First-principles data

Calculations on MgCd3O4 (Cmmm) (Cmmm order) with DFT-LDA yield a theoretical VBM–CBM gap of 0.00 eV. With rev-vdW-DF2, we obtain for 3R-molybdenum disulphide (R3m) (strained +3% in shear between [1-100] and [0001]) a theoretical VBM–CBM gap of 0.84 eV. With OFR2, we obtain for Hf6CoSe2 (P-62m) a volume of 18.2 Å3/atom. Calculations on TiW6Al (R-3m) with DFT-LDA yield a volume of 15.2 Å3/atom. Calculations on Ga6PAs5 (C2) (+3% uniaxial deformation along [100], cell otherwise fixed) with GFN1-xTB (tight binding) yield an elastic strain energy of 6.214 meV atom⁻¹ and a uniaxial stress (+ tensile, − compressive) of 2.726 GPa. Calculations on Ti5Pt4Al (P4/mmm) with BLYP (remark: doubtful: it includes the strain energy of another functional's geometry) yield an enthalpy of formation of -0.76 eV atom⁻¹. With BLYP, we obtain for platinum tetrafluoride (I41md) (+1.5% uniaxial deformation along [110], cell otherwise fixed) an elastic strain energy of 0.666 meV atom⁻¹ and a uniaxial stress (+ tensile, − compressive) of 1.091 GPa. With DFT-LDA, we obtain for ordered Al0.5Ga0.5 (R-3m) (remark: without LO-TO splitting) a highest Γ-point phonon frequency of 262 cm-1. Calculations on Pt2Sn5 (R-3m) with r2SCAN+rVV10 yield a volume of 23.4 Å3/atom. Calculations on Ti3AlN (Pm-3m) with BLYP yield a volume of 14.5 Å3/atom. With r2SCAN+rVV10, we obtain for cubic rubidium cadmium trifluoride a conduction-band effective mass of 0.44 m_e. Calculations on BaSr2Sc2O6 (I4/mmm) with WC yield a theoretical minimum direct band gap of 1.911 eV. Calculations on Sc2TlSe (R3m) with PET-MAD-S 1.6 (machine-learned potential) yield a volume of 22.7 Å3/atom. With r2SCAN meta-GGA, we obtain for BaAgPTe4 (I-4) a reciprocal of the direction-averaged inverse hole effective mass of 0.429 m_e and a 50th-percentile optical transition energy of 3.490 eV. Calculations on LiIr2AgO6 (R3) (-1% uniaxial strain along [11-20]) with DFT (PBEsol) yield a cell length a of 5.293 angstrom, a lattice parameter c of 13.14 angstrom, a crystallographic density D_x of 9.371 g/cm^3, an average nearest-neighbor distance of 1.974 angstrom, a shortest bond length from O to its first coordination sphere of 1.957 angstrom and a d_max from O to its first coordination shell of 2.094 angstrom. Calculations on KSn2As2 (R-3m) with DFT (PBEsol) yield a density of states N(E) averaged over approximately E_F ± 0.2 eV of 0.361 states/eV per atom.